Simulation summary

MACE-MPA-0 (machine-learned potential) predicts that HfTiO4 (P21/m) has a volume of 11 Å³/atom.
rev-vdW-DF2 predicts that a neutral platinum-on-sulfur antisite in Pt<sub>3</sub>S<sub>2</sub>Se<sub>4</sub> (C2/m, #12) (calculated in a cell of 27 atoms) has a density of states within about 0.4 eV of the Fermi level of 0.238 states/eV per atom.
DFT-PBEsol predicts that the (010) surface of Rb2CaHfSe4 (C2/m) (8.1 Å film) has an ionization energy of 4.5 eV.
DFT-PBEsol predicts that K<sub>4</sub>CdAsP (R3m, #160) has an energy of formation of -0.4 eV/atom.
PBE+D3(BJ) gives neutral oxygen at an interstitial site in face-centered cubic potassium metal (calculated in a cell of 27 atoms) a density of states within about 0.4 eV of the Fermi level of 0.687 states/eV per atom.
PET-MAD-S 1.6+D3(BJ) (machine-learned potential) gives Sb<sub>3</sub>GaSe<sub>4</sub>Te<sub>2</sub> (Cm, #8) a volume of 27 Å³/atom.
DFT-PBE predicts that the (11-20) surface of TaWMo (P3m1) (6.8 Å film) has a surface energy of 3.0 J/m2.
AM05 gives the (100) surface of stishovite (SiO2) (P42/mnm) (6.3 Å film) an ionization energy of 8.7 eV. Measurements on SiO2 (amorphous) find an ionisation energy of 9.4 eV.
DFT-PBEsol predicts that MoCoSi (Pnma, #62) (remark: doubtful: it includes the strain energy of another functional's geometry) has an energy of formation of -0.5 eV/atom.
PBE+D3(BJ) predicts that a two-dimensional crystal of TiSnS<sub>2</sub>Se<sub>2</sub> (Pm, #6) (thickness 1 layer) has a density of states within about 0.2 eV of the Fermi level of 0.205 states/eV per atom.
PET-OMAD-S (machine-learned potential) gives InGaS<sub>3</sub> (Cm, #8) a volume of 21 Å³/atom.
rVV10 predicts that GeGa<sub>2</sub>Sb<sub>2</sub>Te<sub>7</sub> (P3m1, #156) has a lattice constant a of 4.266 Å and a lattice constant c of 23.42 Å.